Calculated properties

compound & space group & theory & result & observed \\
\hline
hexagonal Ho$_{2}$O$_{3}$ & - & r2SCAN & compression modulus 161 GPa & Ho2O3 (Mn2O3 type, Ia-3): bulk modulus = 133.7 GPa (polycrystal, 298 K, isothermal, resonance) \\
HgSn$_{2}$Br$_{6}$ & C2/m & r²SCAN+rVV10 & ΔE$_{f}$ -0.73 eV atom⁻¹ & - \\